hexagonal Cu6ZnAl (P-6m2, hexagonal), neutral Zn-on-Cu antisite (Zn_Cu) (site 2 of 2), 24-site supercell
functional: r2SCAN meta-GGA
mean radial displacement of the defect's first coordination shell (positive outward): 0.017 angstrom
largest host-atom relaxation distance: 0.055 angstrom

tetragonal CdSn4Te5 (I4/mmm, tetragonal), neutral Cd-on-Te antisite (Cd_Te) (next to 4 Cd and 2 Sn), 50-site supercell
functional: r2SCAN meta-GGA
mean radial displacement of the defect's first coordination shell (positive outward): 0.143 angstrom
largest host-atom relaxation distance: 0.236 angstrom

trigonal Y3Rh2AuIn3 (P31m, trigonal), neutral Au-on-Rh antisite (Au_Rh), 27-site supercell
functional: r2SCAN meta-GGA
mean radial displacement of the defect's first coordination shell (positive outward): 0.066 angstrom
largest host-atom relaxation distance: 0.082 angstrom

monoclinic SrClBr (Pm, monoclinic), neutral vacancy on the Cl sublattice (V_Cl) (4-fold site), 24-site supercell
functional: r2SCAN meta-GGA
mean radial displacement of the defect's first coordination shell (positive outward): 0.045 angstrom
largest host-atom relaxation distance: 0.154 angstrom